First-principles data

With DFT (r2SCAN), we obtain for SSnZr3 (Pnma, orthorhombic) a shear modulus of 61.2 GPa, a Young modulus of 157 GPa, a Poisson's coefficient ν of 0.29, a volumetric mass density of 6.79 g/cc, a bulk modulus B of 123 GPa and an elastic anisotropy (universal index) of 0.58.
Calculations on HfZrNi2Cu2In2 (P-4m2) with DFT (r2SCAN) yield a shear modulus of 59.1 GPa, a Young modulus of 156 GPa, a Poisson's coefficient ν of 0.32, a volumetric mass density of 9.86 g/cc, a bulk modulus B of 145 GPa and an elastic anisotropy (universal index) of 0.91.
With DFT (r2SCAN), we obtain for La5O12Pd2 (C2/m, monoclinic) a shear modulus of 51.9 GPa, a Young modulus of 138 GPa, a Poisson's coefficient ν of 0.33, a volumetric mass density of 6.27 g/cc, a bulk modulus B of 134 GPa and an elastic anisotropy (universal index) of 0.20.
With r2SCAN+U, we obtain for Ga4Cr2O9 (P-3c1) a shear modulus of 112 GPa, a Young modulus of 290 GPa, a Poisson's coefficient ν of 0.29, a volumetric mass density of 6.02 g/cc, a bulk modulus B of 234 GPa and an elastic anisotropy (universal index) of 0.07.